Calculated properties

Calculations on SeY2Zn2 (#166) with r2SCAN yield a plasma frequency of 3.98 eV, an RMS Fermi velocity of 4.19 ×10⁵ m/s, an interconnect figure of merit ρλ of 14.2 ×10⁻¹⁶ Ω m², a smallest intraband plasma frequency of 3.45 eV, a highest plasma frequency ω_p in any direction of 4.23 eV and an electrical resistivity times electron mean free path (ρ·λ) for transport along the best axis of 13.0 ×10⁻¹⁶ Ω m².

Calculations on BaSrCaFeO6 (F-43m) with r2SCAN+U yield a plasma frequency of 1.65 eV, an RMS Fermi velocity of 1.87 ×10⁵ m/s, an interconnect figure of merit ρλ of 35.7 ×10⁻¹⁶ Ω m² and a degree of spin polarization of the current of -100 %.

Calculations on GaSiY (#74) with r2SCAN yield a plasma frequency of 2.98 eV, an RMS Fermi velocity of 6.35 ×10⁵ m/s, an interconnect figure of merit ρλ of 37.2 ×10⁻¹⁶ Ω m², a smallest intraband plasma frequency of 2.68 eV, a highest plasma frequency ω_p in any direction of 3.36 eV and an electrical resistivity times electron mean free path (ρ·λ) for transport along the best axis of 32.4 ×10⁻¹⁶ Ω m².

Calculations on NaPd2PtSi2 (Imm2) with r2SCAN yield a plasma frequency of 3.26 eV, an RMS Fermi velocity of 5.56 ×10⁵ m/s, an interconnect figure of merit ρλ of 26.9 ×10⁻¹⁶ Ω m², a smallest intraband plasma frequency of 3.13 eV, a highest plasma frequency ω_p in any direction of 3.41 eV and an electrical resistivity times electron mean free path (ρ·λ) for transport along the best axis of 25.5 ×10⁻¹⁶ Ω m².

Calculations on AuBaGe2SiSr (#69) with r2SCAN yield a plasma frequency of 1.65 eV, an RMS Fermi velocity of 4.39 ×10⁵ m/s, an interconnect figure of merit ρλ of 80.7 ×10⁻¹⁶ Ω m², a smallest intraband plasma frequency of 1.29 eV, a highest plasma frequency ω_p in any direction of 1.93 eV and an electrical resistivity times electron mean free path (ρ·λ) for transport along the best axis of 58.4 ×10⁻¹⁶ Ω m².

With r2SCAN, we obtain for AuRhY2 (#123) a plasma frequency of 6.21 eV, an RMS Fermi velocity of 7.55 ×10⁵ m/s, an interconnect figure of merit ρλ of 9.75 ×10⁻¹⁶ Ω m², a smallest intraband plasma frequency of 6.12 eV, a highest plasma frequency ω_p in any direction of 6.26 eV and an electrical resistivity times electron mean free path (ρ·λ) for transport along the best axis of 9.55 ×10⁻¹⁶ Ω m².

With r2SCAN, we obtain for BaCu2Li2P2 (#166) a plasma frequency of 2.24 eV, an RMS Fermi velocity of 4.65 ×10⁵ m/s, an interconnect figure of merit ρλ of 47.2 ×10⁻¹⁶ Ω m², a smallest intraband plasma frequency of 1.83 eV, a highest plasma frequency ω_p in any direction of 2.43 eV and an electrical resistivity times electron mean free path (ρ·λ) for transport along the best axis of 40.4 ×10⁻¹⁶ Ω m².

With r2SCAN, we obtain for Pd2BiSb (Pbcm) a plasma frequency of 5.50 eV, an RMS Fermi velocity of 7.53 ×10⁵ m/s, an interconnect figure of merit ρλ of 12.9 ×10⁻¹⁶ Ω m², a smallest intraband plasma frequency of 5.34 eV, a highest plasma frequency ω_p in any direction of 5.66 eV and an electrical resistivity times electron mean free path (ρ·λ) for transport along the best axis of 12.4 ×10⁻¹⁶ Ω m².

Calculations on ScAu3Al7 (R-3c) with r2SCAN yield a plasma frequency of 3.52 eV, an RMS Fermi velocity of 6.50 ×10⁵ m/s, an interconnect figure of merit ρλ of 27.2 ×10⁻¹⁶ Ω m², a smallest intraband plasma frequency of 2.29 eV, a highest plasma frequency ω_p in any direction of 3.99 eV and an electrical resistivity times electron mean free path (ρ·λ) for transport along the best axis of 21.9 ×10⁻¹⁶ Ω m².

With r2SCAN, we obtain for CY4 (#164) a plasma frequency of 1.95 eV, an RMS Fermi velocity of 2.54 ×10⁵ m/s, an interconnect figure of merit ρλ of 33.7 ×10⁻¹⁶ Ω m², a smallest intraband plasma frequency of 0.54 eV, a highest plasma frequency ω_p in any direction of 2.36 eV and an electrical resistivity times electron mean free path (ρ·λ) for transport along the best axis of 23.2 ×10⁻¹⁶ Ω m².

Calculations on Au2Pd3V2 (#2) with r2SCAN yield a plasma frequency of 2.85 eV, an RMS Fermi velocity of 2.61 ×10⁵ m/s, an interconnect figure of merit ρλ of 17.8 ×10⁻¹⁶ Ω m², a smallest intraband plasma frequency of 2.33 eV, a highest plasma frequency ω_p in any direction of 3.37 eV and an electrical resistivity times electron mean free path (ρ·λ) for transport along the best axis of 14.0 ×10⁻¹⁶ Ω m².

With r2SCAN, we obtain for La5Ir2Ge (I4/mcm) a plasma frequency of 2.42 eV, an RMS Fermi velocity of 2.70 ×10⁵ m/s, an interconnect figure of merit ρλ of 24.5 ×10⁻¹⁶ Ω m², a smallest intraband plasma frequency of 1.84 eV, a highest plasma frequency ω_p in any direction of 2.66 eV and an electrical resistivity times electron mean free path (ρ·λ) for transport along the best axis of 20.8 ×10⁻¹⁶ Ω m².

Calculations on Ca2INiO6 (#14) with r2SCAN+U yield a plasma frequency of 0.90 eV, an RMS Fermi velocity of 2.17 ×10⁵ m/s, an interconnect figure of merit ρλ of 143 ×10⁻¹⁶ Ω m², a smallest intraband plasma frequency of 0.82 eV, a highest plasma frequency ω_p in any direction of 1.00 eV and an electrical resistivity times electron mean free path (ρ·λ) for transport along the best axis of 121 ×10⁻¹⁶ Ω m².

Calculations on LaYTeS (R3m) with r2SCAN+rVV10 yield a plasma frequency of 1.04 eV, an RMS Fermi velocity of 2.90 ×10⁵ m/s, an interconnect figure of merit ρλ of 143 ×10⁻¹⁶ Ω m², a smallest intraband plasma frequency of 0.83 eV, a highest plasma frequency ω_p in any direction of 1.14 eV and an electrical resistivity times electron mean free path (ρ·λ) for transport along the best axis of 126 ×10⁻¹⁶ Ω m².

With r2SCAN, we obtain for Fe3GaC (R-3m) a plasma frequency of 1.72 eV, an RMS Fermi velocity of 1.74 ×10⁵ m/s, an interconnect figure of merit ρλ of 31.9 ×10⁻¹⁶ Ω m², a smallest intraband plasma frequency of 1.71 eV, a highest plasma frequency ω_p in any direction of 1.74 eV and an electrical resistivity times electron mean free path (ρ·λ) for transport along the best axis of 31.8 ×10⁻¹⁶ Ω m².

Calculations on ThCd2Sn (P4/mmm) with r2SCAN yield a plasma frequency of 5.10 eV, an RMS Fermi velocity of 7.18 ×10⁵ m/s, an interconnect figure of merit ρλ of 14.3 ×10⁻¹⁶ Ω m², a smallest intraband plasma frequency of 4.88 eV, a highest plasma frequency ω_p in any direction of 5.21 eV and an electrical resistivity times electron mean free path (ρ·λ) for transport along the best axis of 13.4 ×10⁻¹⁶ Ω m².

Calculations on 1T-CNb2S2 (#164) with r2SCAN+rVV10 yield a plasma frequency of 3.88 eV, an RMS Fermi velocity of 5.69 ×10⁵ m/s, an interconnect figure of merit ρλ of 19.7 ×10⁻¹⁶ Ω m², a smallest intraband plasma frequency of 1.13 eV, a highest plasma frequency ω_p in any direction of 4.69 eV and an electrical resistivity times electron mean free path (ρ·λ) for transport along the best axis of 13.6 ×10⁻¹⁶ Ω m².

With r2SCAN, we obtain for Al5CuHf (#123) a plasma frequency of 6.22 eV, an RMS Fermi velocity of 7.55 ×10⁵ m/s, an interconnect figure of merit ρλ of 10.5 ×10⁻¹⁶ Ω m², a smallest intraband plasma frequency of 5.56 eV, a highest plasma frequency ω_p in any direction of 6.53 eV and an electrical resistivity times electron mean free path (ρ·λ) for transport along the best axis of 10.1 ×10⁻¹⁶ Ω m².

With r2SCAN, we obtain for C2SnTa3 (#194) a plasma frequency of 4.74 eV, an RMS Fermi velocity of 5.81 ×10⁵ m/s, an interconnect figure of merit ρλ of 13.3 ×10⁻¹⁶ Ω m², a smallest intraband plasma frequency of 4.06 eV, a highest plasma frequency ω_p in any direction of 5.05 eV and an electrical resistivity times electron mean free path (ρ·λ) for transport along the best axis of 11.9 ×10⁻¹⁶ Ω m².

With r2SCAN, we obtain for CuNiZn2 (#123) a plasma frequency of 7.39 eV, an RMS Fermi velocity of 7.67 ×10⁵ m/s, an interconnect figure of merit ρλ of 7.18 ×10⁻¹⁶ Ω m², a smallest intraband plasma frequency of 7.14 eV, a highest plasma frequency ω_p in any direction of 7.86 eV and an electrical resistivity times electron mean free path (ρ·λ) for transport along the best axis of 7.08 ×10⁻¹⁶ Ω m².

With r2SCAN, we obtain for Sc2TiAuN (P4/mmm) a plasma frequency of 2.85 eV, an RMS Fermi velocity of 3.03 ×10⁵ m/s, an interconnect figure of merit ρλ of 19.9 ×10⁻¹⁶ Ω m², a smallest intraband plasma frequency of 2.48 eV, a highest plasma frequency ω_p in any direction of 3.48 eV and an electrical resistivity times electron mean free path (ρ·λ) for transport along the best axis of 15.7 ×10⁻¹⁶ Ω m².

Calculations on Au3PtSc4 (#25) with r2SCAN yield a plasma frequency of 3.77 eV, an RMS Fermi velocity of 3.78 ×10⁵ m/s, an interconnect figure of merit ρλ of 14.1 ×10⁻¹⁶ Ω m², a smallest intraband plasma frequency of 3.16 eV, a highest plasma frequency ω_p in any direction of 4.17 eV and an electrical resistivity times electron mean free path (ρ·λ) for transport along the best axis of 12.3 ×10⁻¹⁶ Ω m².

Calculations on Co2La5Zn2 (#64) with r2SCAN yield a plasma frequency of 2.19 eV, an RMS Fermi velocity of 2.68 ×10⁵ m/s, an interconnect figure of merit ρλ of 29.8 ×10⁻¹⁶ Ω m², a smallest intraband plasma frequency of 2.12 eV, a highest plasma frequency ω_p in any direction of 2.24 eV and an electrical resistivity times electron mean free path (ρ·λ) for transport along the best axis of 28.3 ×10⁻¹⁶ Ω m².

With r2SCAN+rVV10, we obtain for Ag2NSr5 (#69) a plasma frequency of 2.66 eV, an RMS Fermi velocity of 3.69 ×10⁵ m/s, an interconnect figure of merit ρλ of 27.2 ×10⁻¹⁶ Ω m², a smallest intraband plasma frequency of 2.31 eV, a highest plasma frequency ω_p in any direction of 3.11 eV and an electrical resistivity times electron mean free path (ρ·λ) for transport along the best axis of 20.4 ×10⁻¹⁶ Ω m².

With r2SCAN, we obtain for YRu2RhC (P4/mmm) a plasma frequency of 4.48 eV, an RMS Fermi velocity of 5.00 ×10⁵ m/s, an interconnect figure of merit ρλ of 13.0 ×10⁻¹⁶ Ω m², a smallest intraband plasma frequency of 3.97 eV, a highest plasma frequency ω_p in any direction of 4.71 eV and an electrical resistivity times electron mean free path (ρ·λ) for transport along the best axis of 11.9 ×10⁻¹⁶ Ω m².

Calculations on Ge2LaMg4 (#136) with r2SCAN yield a plasma frequency of 3.86 eV, an RMS Fermi velocity of 6.80 ×10⁵ m/s, an interconnect figure of merit ρλ of 24.2 ×10⁻¹⁶ Ω m², a smallest intraband plasma frequency of 3.54 eV, a highest plasma frequency ω_p in any direction of 4.44 eV and an electrical resistivity times electron mean free path (ρ·λ) for transport along the best axis of 18.5 ×10⁻¹⁶ Ω m².

Calculations on Au4CuSnZn2 (#166) with r2SCAN yield a plasma frequency of 7.42 eV, an RMS Fermi velocity of 11.1 ×10⁵ m/s, an interconnect figure of merit ρλ of 10.4 ×10⁻¹⁶ Ω m², a smallest intraband plasma frequency of 7.39 eV, a highest plasma frequency ω_p in any direction of 7.46 eV and an electrical resistivity times electron mean free path (ρ·λ) for transport along the best axis of 10.3 ×10⁻¹⁶ Ω m².

With r2SCAN, we obtain for CaScZn17 (#160) a plasma frequency of 4.01 eV, an RMS Fermi velocity of 6.25 ×10⁵ m/s, an interconnect figure of merit ρλ of 20.4 ×10⁻¹⁶ Ω m², a smallest intraband plasma frequency of 3.70 eV, a highest plasma frequency ω_p in any direction of 4.15 eV and an electrical resistivity times electron mean free path (ρ·λ) for transport along the best axis of 19.1 ×10⁻¹⁶ Ω m².

Calculations on NiSrZn3 (#63) with r2SCAN yield a plasma frequency of 3.94 eV, an RMS Fermi velocity of 4.77 ×10⁵ m/s, an interconnect figure of merit ρλ of 16.7 ×10⁻¹⁶ Ω m², a smallest intraband plasma frequency of 3.33 eV, a highest plasma frequency ω_p in any direction of 4.39 eV and an electrical resistivity times electron mean free path (ρ·λ) for transport along the best axis of 13.8 ×10⁻¹⁶ Ω m².

Calculations on LaMgPdSi2 (#119) with r2SCAN yield a plasma frequency of 3.90 eV, an RMS Fermi velocity of 6.63 ×10⁵ m/s, an interconnect figure of merit ρλ of 22.0 ×10⁻¹⁶ Ω m², a smallest intraband plasma frequency of 3.51 eV, a highest plasma frequency ω_p in any direction of 4.09 eV and an electrical resistivity times electron mean free path (ρ·λ) for transport along the best axis of 21.4 ×10⁻¹⁶ Ω m².

Calculations on Ir7Nb5 (#25) with r2SCAN yield a plasma frequency of 4.90 eV, an RMS Fermi velocity of 4.00 ×10⁵ m/s, an interconnect figure of merit ρλ of 9.34 ×10⁻¹⁶ Ω m², a smallest intraband plasma frequency of 3.05 eV, a highest plasma frequency ω_p in any direction of 6.19 eV and an electrical resistivity times electron mean free path (ρ·λ) for transport along the best axis of 5.85 ×10⁻¹⁶ Ω m².

Calculations on Al4GaIr3La2 (#115) with r2SCAN yield a plasma frequency of 3.93 eV, an RMS Fermi velocity of 4.09 ×10⁵ m/s, an interconnect figure of merit ρλ of 13.6 ×10⁻¹⁶ Ω m², a smallest intraband plasma frequency of 2.59 eV, a highest plasma frequency ω_p in any direction of 4.45 eV and an electrical resistivity times electron mean free path (ρ·λ) for transport along the best axis of 10.9 ×10⁻¹⁶ Ω m².